Calculated properties

Crystal  Symmetry  Method  Result
triclinic C$_{14}$H$_{18}$N$_{2}$O$_{5}$  No. 2  r²SCAN+rVV10  2p-projected electron count per C site in the occupied bands 2.7; centre of gravity of the occupied C 2p states with respect to the top of the valence band -5.14 eV; 1s-projected electron count per H site in the occupied bands 0.6; centre of gravity of the occupied H 1s states with respect to the top of the valence band -5.95 eV; 2p-projected electron count per O site in the occupied bands 4.7; centre of gravity of the occupied O 2p states with respect to the top of the valence band -4.29 eV
hexagonal scandium niobium selenide (ScNb$_{3}$Se$_{6}$)  No. 193  r2SCAN meta-GGA  3d-projected electron count per Sc site in the occupied bands 1.7; 4d-projected electron count per Nb site in the occupied bands 4.2; centre of gravity of the occupied Nb 4d states with respect to the top of the valence band -3.13 eV; 4p-projected electron count per Se site in the occupied bands 4.4; centre of gravity of the occupied Se 4p states with respect to the top of the valence band -4.18 eV
hexagonal titanium chromium germanide (TiCrGe)  No. 189  r2SCAN meta-GGA  3d-projected electron count per Ti site in the occupied bands 2.9; normalized first moment of the occupied Ti 3d projected density of states about E$_{F}$ -1.65 eV; 3d-projected electron count per Cr site in the occupied bands 5.1; normalized first moment of the occupied Cr 3d projected density of states about E$_{F}$ -1.93 eV; 4s-projected electron count per Ge site in the occupied bands 1.3; normalized first moment of the occupied Ge 4s projected density of states about E$_{F}$ -9.42 eV
orthorhombic Ca$_{6}$MgZn$_{2}$ intermetallic  No. 71  r2SCAN meta-GGA  3d-projected electron count per Zn site in the occupied bands 10; normalized first moment of the occupied Zn 3d projected density of states about E$_{F}$ -7.28 eV
tetragonal CCr$_{2}$PrSi$_{2}$  No. 123  r2SCAN meta-GGA  2p-projected electron count per C site in the occupied bands 3.1; normalized first moment of the occupied C 2p projected density of states about E$_{F}$ -4.23 eV
Fe2SnP  Pmmn  r2SCAN meta-GGA  3d-projected electron count per Fe site in the occupied bands 6.9; normalized first moment of the occupied Fe 3d projected density of states about E$_{F}$ -2.51 eV; 5s-projected electron count per Sn site in the occupied bands 1.5; normalized first moment of the occupied Sn 5s projected density of states about E$_{F}$ -7.58 eV; 5p-projected electron count per Sn site in the occupied bands 2.7; normalized first moment of the occupied Sn 5p projected density of states about E$_{F}$ -3.47 eV
LaScPd  P4/nmm  r2SCAN meta-GGA  4d-projected electron count per Pd site in the occupied bands 9.2; normalized first moment of the occupied Pd 4d projected density of states about E$_{F}$ -3.62 eV
orthorhombic ScPd$_{3}$Sn intermetallic  No. 63  r2SCAN meta-GGA  5p-projected electron count per Sn site in the occupied bands 2.9; normalized first moment of the occupied Sn 5p projected density of states about E$_{F}$ -3.56 eV
trigonal calcium cadmium oxide (CaCd$_{2}$O$_{3}$)  No. 164  r2SCAN meta-GGA  4d-projected electron count per Cd site in the occupied bands 10; centre of gravity of the occupied Cd 4d states with respect to the top of the valence band -6.57 eV; 2p-projected electron count per O site in the occupied bands 5.3; centre of gravity of the occupied O 2p states with respect to the top of the valence band -1.76 eV
CrRh3Pt12  P4/mmm  r2SCAN meta-GGA  3d-projected electron count per Cr site in the occupied bands 4.9; normalized first moment of the occupied Cr 3d projected density of states about E$_{F}$ -2.18 eV; 4d-projected electron count per Rh site in the occupied bands 8.2; normalized first moment of the occupied Rh 4d projected density of states about E$_{F}$ -2.63 eV; 5d-projected electron count per Pt site in the occupied bands 8.9; normalized first moment of the occupied Pt 5d projected density of states about E$_{F}$ -3.65 eV
tetragonal Sr$_{2}$Rh$_{3}$PdGa$_{4}$ intermetallic  No. 115  r2SCAN meta-GGA  4p-projected electron count per Ga site in the occupied bands 2.1; normalized first moment of the occupied Ga 4p projected density of states about E$_{F}$ -2.90 eV
monoclinic potassium sodium thorium oxide (K$_{3}$NaTh$_{2}$O$_{6}$)  No. 15  r2SCAN meta-GGA  2p-projected electron count per O site in the occupied bands 4.9; centre of gravity of the occupied O 2p states with respect to the top of the valence band -1.10 eV
tetragonal Sr$_{2}$MgGa$_{3}$Al$_{4}$ intermetallic  No. 115  r2SCAN meta-GGA  4s-projected electron count per Ga site in the occupied bands 1.1; normalized first moment of the occupied Ga 4s projected density of states about E$_{F}$ -6.97 eV; 4p-projected electron count per Ga site in the occupied bands 2.7; normalized first moment of the occupied Ga 4p projected density of states about E$_{F}$ -3.05 eV; 3p-projected electron count per Al site in the occupied bands 2.4; normalized first moment of the occupied Al 3p projected density of states about E$_{F}$ -3.07 eV
tetragonal Co$_{3}$NiRh$_{4}$ intermetallic  No. 139  r2SCAN meta-GGA  3d-projected electron count per Co site in the occupied bands 7.6; normalized first moment of the occupied Co 3d projected density of states about E$_{F}$ -3.01 eV; 3d-projected electron count per Ni site in the occupied bands 8.7; normalized first moment of the occupied Ni 3d projected density of states about E$_{F}$ -2.08 eV; 4d-projected electron count per Rh site in the occupied bands 8.3; normalized first moment of the occupied Rh 4d projected density of states about E$_{F}$ -2.94 eV
GdCuIn  P-62m  r2SCAN meta-GGA  5s-projected electron count per In site in the occupied bands 1.1; normalized first moment of the occupied In 5s projected density of states about E$_{F}$ -5.86 eV; 5p-projected electron count per In site in the occupied bands 2.4; normalized first moment of the occupied In 5p projected density of states about E$_{F}$ -2.43 eV
C10H8N2O4  P21  r²SCAN+rVV10  2p-projected electron count per N site in the occupied bands 2.7; centre of gravity of the occupied N 2p states with respect to the top of the valence band -6.44 eV
Sc2NiIr5B2  P4/mbm  r2SCAN meta-GGA  2p-projected electron count per B site in the occupied bands 2.6; normalized first moment of the occupied B 2p projected density of states about E$_{F}$ -5.39 eV
tetragonal MnFeCo$_{2}$ intermetallic  No. 123  r2SCAN meta-GGA  3d-projected electron count per Mn site in the occupied bands 5.8; normalized first moment of the occupied Mn 3d projected density of states about E$_{F}$ -1.95 eV; 3d-projected electron count per Fe site in the occupied bands 6.6; normalized first moment of the occupied Fe 3d projected density of states about E$_{F}$ -2.84 eV; 3d-projected electron count per Co site in the occupied bands 7.8; normalized first moment of the occupied Co 3d projected density of states about E$_{F}$ -1.99 eV
triclinic C$_{26}$H$_{32}$Cd$_{2}$N$_{6}$O$_{12}$  No. 2  r²SCAN+rVV10  2p-projected electron count per N site in the occupied bands 3.4; centre of gravity of the occupied N 2p states with respect to the top of the valence band -4.27 eV; 1s-projected electron count per H site in the occupied bands 0.6; centre of gravity of the occupied H 1s states with respect to the top of the valence band -5.39 eV; 4d-projected electron count per Cd site in the occupied bands 10; centre of gravity of the occupied Cd 4d states with respect to the top of the valence band -5.94 eV
orthorhombic TaW$_{3}$ intermetallic  No. 71  r2SCAN meta-GGA  5d-projected electron count per Ta site in the occupied bands 4.0; normalized first moment of the occupied Ta 5d projected density of states about E$_{F}$ -2.53 eV; 5d-projected electron count per W site in the occupied bands 4.9; normalized first moment of the occupied W 5d projected density of states about E$_{F}$ -2.65 eV
orthorhombic dysprosium rhenium boride (DyReB$_{4}$)  No. 55  r2SCAN meta-GGA  5d-projected electron count per Dy site in the occupied bands 2.1; normalized first moment of the occupied Dy 5d projected density of states about E$_{F}$ -4.38 eV; 5d-projected electron count per Re site in the occupied bands 5.7; normalized first moment of the occupied Re 5d projected density of states about E$_{F}$ -3.72 eV; 2p-projected electron count per B site in the occupied bands 2.5; normalized first moment of the occupied B 2p projected density of states about E$_{F}$ -5.07 eV
orthorhombic La$_{6}$Cu$_{2}$Ag intermetallic  No. 71  r2SCAN meta-GGA  4d-projected electron count per Ag site in the occupied bands 9.7; normalized first moment of the occupied Ag 4d projected density of states about E$_{F}$ -5.06 eV
hexagonal lanthanum platinum antimonide (LaPtSb)  No. 186  r²SCAN+rVV10  5d-projected electron count per La site in the occupied bands 2.0; normalized first moment of the occupied La 5d projected density of states about E$_{F}$ -3.06 eV; 4f-projected electron count per La site in the occupied bands 0.2; normalized first moment of the occupied La 4f projected density of states about E$_{F}$ -2.16 eV; 5d-projected electron count per Pt site in the occupied bands 9.1; normalized first moment of the occupied Pt 5d projected density of states about E$_{F}$ -3.56 eV
triclinic Li$_{2}$S$_{7}$Sb$_{4}$  No. 2  r²SCAN+rVV10  5s-projected electron count per Sb site in the occupied bands 1.8; centre of gravity of the occupied Sb 5s states with respect to the top of the valence band -8.38 eV; 5p-projected electron count per Sb site in the occupied bands 2.4; 3p-projected electron count per S site in the occupied bands 4.7; centre of gravity of the occupied S 3p states with respect to the top of the valence band -2.76 eV